| crystal | symmetry | system | functional | result |
|---|---|---|---|---|
| strontium chromium oxide SrCrO2 | P4/mmm | transition: Néel | r2SCAN linear response, mean field | molecular-field Néel point from a linear-response calculation 886 K |
| potassium cobalt iron oxide K5Co2Fe3O10 | I-42d | transition: Néel | r2SCAN+U linear response | molecular-field Néel point from a linear-response calculation 1120 K; Weiss temperature from linear-response exchange parameters -1024 K; spin-wave bandwidth (linear response) 154 meV; magnon velocity from linear response 39.5 km/s |
| NiAs-type MnSe | - | transition: Néel | PBE+U linear response, mean field | molecular-field Néel point from a linear-response calculation 386 K |
| rubidium cobalt bromide RbCoBr3 | R-3c | transition: Néel | r2SCAN linear response, mean field | molecular-field Néel point from a linear-response calculation 407 K |
| strontium cobalt nitride SrCoN | P4_2/mmc | - | r2SCAN linear response, mean field | molecular-field Néel point from a linear-response calculation 1220 K |
| lithium nickel oxide Li5Ni3O8 | Cm | transition: Néel | r2SCAN linear response | molecular-field Néel point from a linear-response calculation 268 K; Weiss temperature from linear-response exchange parameters -273 K; spin-wave bandwidth (linear response) 78 meV; magnon velocity from linear response 67.1 km/s |
| RbMnP | P4/nmm | transition: Néel | r2SCAN linear response, mean field | molecular-field Néel point from a linear-response calculation 1179 K |
| titanium technetium oxide TiTc2O6 | C2/m | - | r2SCAN linear response, mean field | molecular-field Néel point from a linear-response calculation 1057 K |
| barium cerium manganese oxide Ba4CeMn3O12 | R-3m | - | r2SCAN linear response, mean field | molecular-field Néel point from a linear-response calculation 206 K |
| RbV2HS2 | P4/mmm | transition: Néel | r2SCAN linear response, mean field | molecular-field Néel point from a linear-response calculation 1640 K |
| thallium iron sulfide TlFeS2 | Ima2 | transition: Néel | r2SCAN linear response, mean field | molecular-field Néel point from a linear-response calculation 1635 K |
| VCoAs | Pnma | - | r2SCAN linear response, mean field | molecular-field Néel point from a linear-response calculation 857 K |
| potassium manganese gallium arsenide KMnGaAs2 | I-4m2 | transition: Néel | PBE+U linear response, mean field | molecular-field Néel point from a linear-response calculation 462 K |
| silver palladium fluoride AgPdF3 | Pm-3m | - | r2SCAN linear response, mean field | molecular-field Néel point from a linear-response calculation 1142 K |
| CoMnI4 | P2221 | transition: Néel | r2SCAN linear response, mean field | molecular-field Néel point from a linear-response calculation 208 K |
| lithium manganese phosphide LiMnP | Pnma | transition: Néel | r2SCAN linear response | molecular-field Néel point from a linear-response calculation 975 K |
| manganese copper arsenide MnCuAs | Pnma | - | r2SCAN linear response, mean field | molecular-field Néel point from a linear-response calculation 709 K |
| La3PrFe4O12 | Pm | - | r2SCAN linear response, mean field | molecular-field Néel point from a linear-response calculation 897 K |
| lithium copper iron telluride LiCuFe2Te4 | I-42m | - | r2SCAN linear response, mean field | molecular-field Néel point from a linear-response calculation 994 K |
| monoclinic VO2 | P2_1/c | - | r2SCAN linear response | molecular-field Néel point from a linear-response calculation 177 K |
| FeIr intermetallic | Pm-3m | transition: Néel | PBE linear response, mean field | molecular-field Néel point from a linear-response calculation 1003 K |
| cesium iron ruthenium arsenide CsFeRuAs2 | P4/nmm | transition: Néel | PBE linear response, mean field | molecular-field Néel point from a linear-response calculation 907 K |
| cesium chromium titanium chloride Cs2CrTiCl6 | C2/m | transition: Néel | r2SCAN linear response, mean field | molecular-field Néel point from a linear-response calculation 408 K |
| CuFeO(PO4) | C2/c | transition: Néel | r2SCAN linear response, mean field | molecular-field Néel point from a linear-response calculation 416 K |